First-principles data

Task: estimate the B3LYP-D4/C-PCM result for the second intermediate in the aqueous cleavage of the Ge-O bond of GeCl3-OGeH3 (a cluster model of GeO2) by H3PO4 (3 further explicit waters, etchant at 1 mol/L, associative path; at this point: adduct).
Answer: Ge–O(leaving group) distance 1.975 angstrom

Q: What does B3LYP-D4/C-PCM give for the TS2 structure for aqueous-phase Ge–O scission of Ge(OH)3-OGeH3 (a molecular model of GeO2) by the OH⁻ anion (3 further explicit waters, etchant at 1 mol/L, associative path; at this point: Ge-O breaks)?
A: The Ge–O(leaving group) distance is 2.642 angstrom and the imag. freq. (abs. value) is 87 cm⁻¹.